Calculated properties

formula; space group; case; theory; remark; result
zinc-blende ZnS; F-43m; Ga migration by the interstitial mechanism, path: the lowest for long-range travel, charge +3; HSE; not checked against measurements; migration barrier 2.08 eV
ferroelectric LiNbO3; R3c; Sc on Nb's site; HSE; "less sure for a partly filled d or f shell; the host's gap is unsure"; "transition level above valence band (+2/+1) 1.15 eV; transition level below conduction band (+2/+1) 3.98 eV"
S at the Σ11 (113)[1-10] symmetric tilt grain boundary in fcc Au; -; substituting on the most compressed Au site, one solute atom per 0.71 nm²; r²SCAN; this method missed its lab check; segregation energy from a substitutional site in bulk Au (negative if bound) 0.04 eV
cubic Mo; Im-3m; cleavage through a sheet of interstitial C in the (100) plane, 2.52 C per nm² or 1 per 4 primitive cells of the plane, neutral cell, cut between atomic planes 1.58 Å apart, with C on the relaxed surface after cleaving; r²SCAN; r2SCAN probably overstates the clean faces' magnetism; "Bader charge of C -1.38 e; shortest C-Mo distance 2.169 Å; height of C above the outermost host atom 0.55 Å"
Ti2N; P42/mnm; Re migration by the vacancy mechanism, on Ti's site, paired with a vacancy of Ti; r²SCAN; this method missed its lab check; activation energy of diffusion at a fixed vacancy concentration 3.27 eV
tetragonal Ti2CN; I4_1/amd; F trapped at a vacancy of Ti, F next to 5 Ti and 1 C, host C displaced off the lattice sites; PBEsol on rescaled r2SCAN geometries; "not checked against measurements; the lowest interstitial has a host atom off its site, which may take a high barrier to reach; in the undisturbed crystal it would dissolve less, bind to vacancies much more strongly and perhaps move faster"; "binding energy of interstitial F to the vacancy (positive if they attract, without zero-point energy) 4.17 eV; binding energy of interstitial F to the vacancy (positive if they attract, with zero-point energy from r2SCAN) 4.18 eV"
clean (100) surface of NiO; -; ligand transfer O* + Hacac → O-H* + acac*, which hands acac to a top Ni atom (originally bonded to 5 O), 1.38 nm² cell; r2SCAN+rVV10; not checked against measurements; "adsorption energy before reaction (negative if bound) -1.29 eV; reaction energy (from the separated reactants to the product) -1.41 eV"
beta-Si3N4; P6_3/m; complex formed by a P substitutional on Si and O in an interstitial position, net spin 1 μB at charge -2 and 0 μB at charge -3, in a metastable form at charge -2; r²SCAN; "it has rearranged away from the named sites; one charge is never the lowest (negative U); such values missed their lab check"; "emission width at 0 K (electron capture at charge -2) 0.71 eV; emission width at 0 K (hole capture at charge -3) 0.50 eV"
α-cristobalite SiO2(101) with a single-silanol density of 4.9 × 10^14 cm⁻²; -; "etch step (*O)2(*S)SiF + HF(g) + NH3(g) → (*O)(*S)SiF2 + *OH + NH3(g) (HF breaking the Si-O back bond, with NH3 as the proton's relay; S in place of one of the site's O neighbours), 1.63 nm² cell"; RPBE//r2SCAN+rVV10; "not checked against measurements; a proton is already shared or passed in the adsorbed state"; co-adsorption energy of both molecules before reaction (negative if bound) -0.98 eV
a-InZnO (In:Zn = 1:3); -; "O atom (bonded to 1 In and 3 Zn; 3.27 Å from the defect) at interstitial H (charge +1; as a hydroxyl; nearest metals Zn at 2.2 Å, Zn at 2.3 Å, Zn at 2.5 Å, Zn at 2.7 Å and Zn at 2.7 Å)"; r²SCAN; "not checked against measurements; a learned potential made the glass; without the cell's charged background, about 0.2 eV higher per unit of positive charge; with the core hole its sign may differ"; "initial-state O 1s binding-energy shift (relative to its element's mean in the defect-free film) 0.48 eV; initial-state O 1s binding-energy shift (relative to the same atom without the defect) 0.04 eV"
4H-SiC; P63mc; Cl on C's site next to Sc on Si's site, 4H polytype, charge +1, spin 1/2, on the quasi-cubic site of C and the quasi-cubic site of Si, about Cs symmetry, nucleus: Cl with 3 Si at 2.24 to 2.53 Å and 1 Sc at 2.49 Å, part of the defect, 2.53 Å from the atom with the most spin; PBEsol on HSE06 geometries; the sign means little, as η is near 1; quadrupole coupling eQVzz/h of ³⁵Cl 14.7 MHz
amorphous CaMgSi2O6; -; one H2O molecule, at one cell's bottleneck, in a ring of 4 Ca, 1 Si and 5 O atoms, centred 1.83 Å from the nearest atom of the undisturbed glass, closest contact H to O 1.47 Å, at the transition state; r2SCAN+rVV10; "a learned potential made the glass; bonds of the glass change; for the intact gas, which may also react with the glass"; "harmonic wavenumber of the guest with the glass held still (7th highest mode) 400 cm-1; harmonic wavenumber of the guest with the glass held still (8th highest mode) 310 cm-1"